First-principles data

Q: What does r2SCAN give for Nb migration by the interstitial mechanism in TiC (space group Fm-3m)?
A: The QTAIM charge of Nb in the ground-state configuration is 1.96 e, the local magnetic moment on Nb in the most stable configuration is 0 μ_B, the ΔV_rel (ground state) is 25.2 Å³ and the closest Nb-C contact in the lowest-energy structure is 2.15 Å.

Q: What does r2SCAN give for niobium diffusion by exchange with a vacancy in intermetallic RuTi (space group Pm3̄m) (substituting for Ti, as a complex with a vacant Ti site)?
A: The net Bader charge of the Nb atom in the transition state is 1.16 e, the m_Nb at the TS is 0 μ_B, the defect relaxation volume in the saddle-point configuration is 1.5 Å³ and the minimum Nb-Ru distance at the transition state is 2.41 Å.

Task: estimate the r2SCAN result for niobium diffusion by exchange with a vacancy in intermetallic IrAl (space group Pm3̄m) (substituting for Ir, as a complex with a vacant Ir site).
Answer: net Bader charge of the Nb atom in the transition state -0.24 e, m_Nb at the TS 1.08 μ_B, defect relaxation volume in the saddle-point configuration 9.1 Å³, minimum Nb-Al distance at the transition state 2.61 Å and minimum Nb-Ir distance at the transition state 2.84 Å